Computed values

Crystal	Case	Functional	Remark	ΔE_elec(singlet − triplet) [eV]
gaseous Si(SiH3)⁻	triplet, anion of: (silyl)silicon	ωB97M-V//ωB97X-D3(BJ)	the singlet is spin-contaminated, so the true gap is probably about twice this	0.29
gaseous NI2⁺	triplet, cation of: nitrogen diiodide	B2GP-PLYP-D3(BJ)//ωB97X-D3(BJ)	the singlet is spin-contaminated, so the true gap may differ much; a ground state's spin is unsure	0.04
gaseous PdOCl⁻	triplet, anion of: chlorooxopalladium	r2SCAN-D4//ωB97X-D3(BJ)	the singlet is spin-contaminated, so the true gap is probably about twice this	0.43
gaseous MoOCl⁺	triplet, cation of: chlorooxomolybdenum	ωB97M-V//ωB97X-D3(BJ)	the singlet is spin-contaminated, so the true gap is probably about twice this	0.34